Simulation summary

rhombohedral MoFeF6 (space group R-3, rhombohedral), in the CuMoF6 lattice / GGA-PBEsol / N(E) within ~0.2 eV of E_F: 1.563 states/eV per atom / spin polarisation near the Fermi level: 5.86 % / largest on-site spin moment: 3.746 μB
orthorhombic CoIr2Mo (space group Ama2, orthorhombic), under uniaxial strain of +3% in the [100] direction / r²SCAN / cell volume per atom: 13.9 Å³/atom
trigonal HfSeTe (space group P3m1, trigonal) / GGA-PBEsol / theoretical band-gap energy: 0.00 eV
tetragonal Al3AgMn2 (space group P4/mmm, tetragonal), under uniaxial strain of -1.5% in the [001] direction / GGA-PBEsol / net magnetization: 0.67 μB per atom
Ni7Ge (space group P-6m2), +3.6% biaxial strain in the (0001) plane, other dimensions held / GGA-PBEsol / ⟨d_NN⟩: 2.501 angstrom / shortest Ge–neighbor distance in the first coordination shell: 2.519 angstrom / longest Ge–X distance (X = first-shell neighbor): 2.558 angstrom
monoclinic Y2SrTe4 (space group P2/m, monoclinic) / TASK / electron effective mass: 0.43 m_e
triclinic C4H10Te (space group P1, triclinic) / HSE06+D3(BJ) / theoretical smallest direct gap: 3.567 eV / m_h* (harmonic average over directions): 3.380 m_e
hexagonal Zn3Ga2RuSc3 (space group P-62m, hexagonal) / HSE / theoretical band-gap energy: 0.00 eV
MnSe (space group P63/mmc), spins 90° spiral / GGA-PBEsol / ⟨d_NN⟩: 2.589 angstrom
tetragonal SnAg3Pt12 (space group P4/mmm, tetragonal) / optB88-vdW / N(E) within ~0.4 eV of E_F: 0.801 states/eV per atom
Li6PO5Br (space group F-43m), +1% biaxial strain in the (001) plane / DD-PBE0 / theoretical band-gap energy: 8.62 eV
monoclinic Ag3Pb2BaO6 (space group C2/m, monoclinic) / MACE-MPA-0 (machine-learned potential) / lowest optical-branch frequency at the BZ center (negative for an imaginary mode): -109.3 1/cm
VSn2PtSe8 (space group P3m1), +0.8% uniaxial strain along [0001] / r2SCAN+rVV10 / cell volume per atom: 23.7 Å³/atom
rhombohedral Ga7NAs6 (space group R3m, rhombohedral) / PET-OMat-S (machine-learned potential) / lowest optical-branch frequency at the BZ center (negative for an imaginary mode): 31.60 1/cm
Au5Ag (space group P-62m) / r²SCAN / ΔE_f: -0.03 eV atom⁻¹
tetragonal In2AuTi (space group P4/mmm, tetragonal) / r²SCAN / cell parameter a: 4.327 angstrom / c-axis length: 4.098 angstrom / theoretical density: 10.27 g/cm³ / ⟨d_NN⟩: 2.980 angstrom
rhombohedral Ti5Si (space group R32, rhombohedral), at a pressure of 5 GPa / r²SCAN / N(E) within ~0.2 eV of E_F: 0.779 states/eV per atom
tetragonal Co3Mo (space group P4/mmm, tetragonal) / GGA-PBEsol / net magnetization: 0.89 μB per atom
rhombohedral ZnCd3STe3 (space group R3m, rhombohedral) / r²SCAN / cell volume per atom: 31.0 Å³/atom
orthorhombic Mg14Si5O24 (space group Pbam, orthorhombic), biaxially strained by -1% in the (001) plane / AM05 / theoretical smallest direct gap: 4.862 eV
Cd3BeTe4 (space group R3m) / HSE / theoretical density: 5.544 g/cm³ / ⟨d_NN⟩: 2.690 angstrom / cell parameter a: 4.473 angstrom / c-axis length: 44.43 angstrom / average Be-site bond length (4 nearest neighbors): 2.607 angstrom
tetragonal GaCuPd2 (space group P4/mmm, tetragonal) / r²SCAN (remark: without LO-TO splitting) / ω_max(Γ): 225 1/cm
La2CoAg (space group P4/mmm) / r²SCAN / ΔE_f: -0.06 eV atom⁻¹
trigonal Al3P2As (space group P3m1, trigonal) / optB88-vdW / m_h* (harmonic average over directions): 0.321 m_e
triclinic PtS2Cl6 (space group P-1, triclinic), at a pressure of 1 GPa / TASK / electron effective mass: 0.85 m_e
tetragonal AuTi3 (space group P4/mmm, tetragonal), in the Zr3Au lattice / GGA-PBEsol / theoretical band-gap energy: 0.00 eV [experiment: unstrained AuTi3 (A15, Pm-3n): band gap 0 eV (a metal, no gap)]
triclinic C6H11NSe5 (space group P1, triclinic), at a pressure of 8 GPa / r2SCAN+D3(BJ)-ATM / m_h* (harmonic average over directions): 1.113 m_e
tetragonal Pb3ZnPt4Y2 (space group P-4m2, tetragonal) / mBEEF (remark: doubtful: it includes the strain energy of another functional's geometry) / ΔE_f: -0.59 eV atom⁻¹
CaIn2Sb (space group P4/mmm), at 4.5 GPa / r²SCAN (remark: doubtful) / average band velocity magnitude at E_F: 8.219 10⁵ m/s
C2I4O2Pt2 (space group C2/c), at 4 GPa / r2SCAN+D3(BJ) / m_h* (harmonic average over directions): 1.455 m_e
tetragonal GaNi5P (space group P4/mmm, tetragonal), biaxially strained by -1% in the (100) plane / v2-sregTM / theoretical band-gap energy: 0.00 eV
hexagonal AlAu2Zr (space group P63/mmc, hexagonal) / GGA-PBEsol / ΔE_f: -0.60 eV atom⁻¹